Calculations on ScFeB2O6 [No. 148] with DFT-PBEsol (remark: not the ground state) yield a hole effective mass (harmonic mean over directions) of 1.448 m0, a G_H of 84.35 GPa, a VRH-averaged elastic modulus E of 218.5 GPa, an elastic constant C11 of 354.7 GPa, an elastic constant C12 of 140.8 GPa and an elastic constant C13 of 113.3 GPa.
Calculations on HfCuGa2 [P4/mmm] with r2SCAN-L yield a ΔH_f of -0.35 eV per atom.
With DFT (LDA), we obtain for RhCuAl2 [No. 123] a bulk modulus B of 176 GPa.
With PET-OMat-S (machine-learned potential), we obtain for Mg4Sb5As3 [No. 1] a bulk modulus B of 34 GPa.